With GGA-PBE, we obtain for HZO (C2/m) ((010) in-plane biaxial strain of +0.5%) a cell parameter a of 12.02 Å, a lattice constant b of 3.589 Å, a unit cell dimension c of 6.276 Å, a theoretical density of 8.315 g/cm³, an avg. NN distance rNN of 2.207 Å and a shortest Hf–X distance (X in the first shell) of 2.205 Å.
With GGA-PBE, we obtain for Mg2SnSiN4 (I-4) (under uniaxial strain of +1.6% in the [001] direction) a cell parameter a of 4.713 Å, a unit cell dimension c of 9.030 Å, a theoretical density of 4.163 g/cm³, an avg. NN distance rNN of 1.900 Å, a shortest Mg–X distance (X in the first shell) of 2.092 Å and a maximum distance from Mg to its first-shell neighbors of 2.131 Å.
With GGA-PBEsol, we obtain for Ba2TiSnO6 (Pmm2) ((010) in-plane biaxial strain of -0.5%) a cell parameter a of 4.034 Å, a lattice constant b of 8.094 Å, a unit cell dimension c of 4.082 Å, a theoretical density of 6.693 g/cm³, an avg. NN distance rNN of 2.132 Å and a shortest Sn–X distance (X in the first shell) of 2.017 Å.
With GGA-PBEsol, we obtain for ZrTi3Si4 (Pmm2) a cell parameter a of 3.659 Å and a theoretical density of 4.742 g/cm³.
Calculations on a sheet of TiBr3 (-1.5% uniaxial strain along a shortest lattice vector) with GGA-PBEsol yield a cell parameter a of 6.128 Å, a lattice constant b of 10.96 Å, an avg. NN distance rNN of 2.524 Å, a vertical distance between the top and bottom atoms of 3.106 Å, a shortest Br–X distance (X in the first shell) of 2.504 Å and a maximum distance from Br to its first-shell neighbors of 2.585 Å.
With GGA-PBEsol, we obtain for Sn3SiGe5C9 (P31m) (-1% biaxial strain in the (0001) plane) a cell parameter a of 5.699 Å, a unit cell dimension c of 8.201 Å, a theoretical density of 6.158 g/cm³, an avg. NN distance rNN of 1.971 Å, a shortest Ge–X distance (X in the first shell) of 1.937 Å and a maximum distance from Ge to its first-shell neighbors of 2.032 Å.
With LDA, we obtain for CdSb (Pbca) (-0.75% biaxial strain in the (001) plane) a cell parameter a of 6.340 Å, a lattice constant b of 8.097 Å, a unit cell dimension c of 8.524 Å, a theoretical density of 7.110 g/cm³, an avg. NN distance rNN of 2.764 Å and a shortest Cd–X distance (X in the first shell) of 2.764 Å. In experiments on CdSb (Pbca), a = 6.471 Å (286 K, on the paper's own axes). In experiments on unstrained CdSb (orthorhombic, Pbca), the density is 6.92 g/cm³.
With PBE+U, we obtain for Rb6NiO4 (P63mc) a cell parameter a of 9.067 Å and a unit cell dimension c of 6.943 Å.
Calculations on Mg2GeSiO6 (R3) ((0001) in-plane biaxial strain of -0.5%) with GGA-PBEsol yield a cell parameter a of 4.848 Å, a unit cell dimension c of 13.71 Å, a theoretical density of 4.380 g/cm³, an avg. NN distance rNN of 1.854 Å, a shortest Si–X distance (X in the first shell) of 1.780 Å and a maximum distance from Si to its first-shell neighbors of 1.846 Å.
Calculations on Bi5AsSe3Te3 (P3m1) ((0001) in-plane biaxial strain of +2%) with PBE+D3(BJ) yield a cell parameter a of 4.328 Å, a unit cell dimension c of 22.36 Å, a theoretical density of 7.967 g/cm³, an avg. NN distance rNN of 2.982 Å, a shortest Se–X distance (X in the first shell) of 2.784 Å and a maximum distance from Se to its first-shell neighbors of 3.108 Å.
Calculations on Mg3Co11As6P (Pm) with GGA-PBE yield a cell parameter a of 9.323 Å, a lattice constant b of 3.627 Å, a unit cell dimension c of 9.371 Å and a lattice parameter β (conventional cell) of 119.7 °.
With rev-vdW-DF2, we obtain for Ge4S2SeTe (Pm) (Pm ordered phase, 67% dissimilar pairs) a cell parameter a of 4.422 Å, a lattice constant b of 3.875 Å, a unit cell dimension c of 10.95 Å, a theoretical density of 4.966 g/cm³ and an avg. NN distance rNN of 2.507 Å.
Calculations on Zr2S3Se (P3m1) with rev-vdW-DF2 yield a cell parameter a of 3.681 Å, a unit cell dimension c of 11.79 Å, a theoretical density of 4.291 g/cm³ and an avg. NN distance rNN of 2.587 Å.
With GGA-PBEsol, we obtain for SnSSe (R3m) a cell parameter a of 7.499 Å, a unit cell dimension c of 18.32 Å, a theoretical density of 5.131 g/cm³, an avg. NN distance rNN of 2.622 Å, a shortest Sn–X distance (X in the first shell) of 2.576 Å and a maximum distance from Sn to its first-shell neighbors of 2.711 Å.
With PBE+D3(BJ), we obtain for WSTe (P-3m1) ((0001) in-plane biaxial strain of -0.75%) a cell parameter a of 3.296 Å, a unit cell dimension c of 13.02 Å, a theoretical density of 9.314 g/cm³, an avg. NN distance rNN of 2.518 Å, a shortest W–X distance (X in the first shell) of 2.421 Å and a maximum distance from W to its first-shell neighbors of 2.712 Å.
Calculations on Hf2SnSiO8 (I-4m2) (under uniaxial strain of +1.2% in the [110] direction) with GGA-PBE yield a cell parameter a of 6.788 Å, a unit cell dimension c of 6.412 Å, a theoretical density of 7.103 g/cm³, an avg. NN distance rNN of 1.855 Å, a shortest Si–X distance (X in the first shell) of 1.659 Å and a maximum distance from Si to its first-shell neighbors of 1.659 Å.
With rev-vdW-DF2, we obtain for SnWS4 (P2/m) (at a pressure of 1 GPa) a cell parameter a of 5.456 Å, a lattice constant b of 3.439 Å, a unit cell dimension c of 6.559 Å, a theoretical density of 5.819 g/cm³, an avg. NN distance rNN of 2.442 Å and a shortest S–X distance (X in the first shell) of 2.375 Å.
Calculations on silicon carbide (R3m) (at a pressure of 3 GPa) with GGA-PBEsol yield a cell parameter a of 2.843 Å, a unit cell dimension c of 35.31 Å, a theoretical density of 3.232 g/cm³, an avg. NN distance rNN of 1.803 Å, a shortest C–X distance (X in the first shell) of 1.525 Å and a maximum distance from C to its first-shell neighbors of 1.886 Å. Experiment gives SiC (α, P63mc) at ambient pressure a density of 3.214 g/cm³.
Calculations on SnMoS2Se2 (P3m1) (+0.75% biaxial strain in the (0001) plane) with r2SCAN+rVV10 yield a cell parameter a of 3.473 Å, a unit cell dimension c of 25.04 Å, a theoretical density of 5.545 g/cm³, an avg. NN distance rNN of 2.566 Å, a shortest S–X distance (X in the first shell) of 2.476 Å and a maximum distance from S to its first-shell neighbors of 2.579 Å.
Calculations on Li2Mg4CoAu (R-3m) (-1.2% uniaxial strain along [0001]) with GGA-PBEsol yield a cell parameter a of 4.525 Å, a unit cell dimension c of 21.95 Å, a theoretical density of 4.697 g/cm³, an avg. NN distance rNN of 2.676 Å, a shortest Li–X distance (X in the first shell) of 2.679 Å and a maximum distance from Li to its first-shell neighbors of 3.208 Å.
Calculations on Ti5CN4 (Immm) (under uniaxial strain of -2.4% in the [001] direction) with GGA-PBE yield a cell parameter a of 3.039 Å, a lattice constant b of 4.275 Å, a unit cell dimension c of 14.74 Å, a theoretical density of 5.332 g/cm³, an avg. NN distance rNN of 2.110 Å and a shortest N–X distance (X in the first shell) of 2.107 Å.
With GGA-PBE, we obtain for an ultrathin sheet of iron telluride a cell parameter a of 3.619 Å, an avg. NN distance rNN of 2.570 Å and a vertical distance between the top and bottom atoms of 3.680 Å.
Calculations on Ta5W2C7 (R-3m) (at a pressure of 2.5 GPa) with r²SCAN yield a cell parameter a of 3.129 Å, a unit cell dimension c of 53.60 Å, a theoretical density of 14.87 g/cm³, an avg. NN distance rNN of 2.200 Å, a shortest C–X distance (X in the first shell) of 2.157 Å and a maximum distance from C to its first-shell neighbors of 2.235 Å.
With GGA-PBE, we obtain for Sn3Si5 (R3m) a cell parameter a of 4.186 Å, a unit cell dimension c of 41.10 Å, a theoretical density of 3.967 g/cm³, an avg. NN distance rNN of 2.522 Å, a shortest Sn–X distance (X in the first shell) of 2.588 Å and a maximum distance from Sn to its first-shell neighbors of 2.634 Å.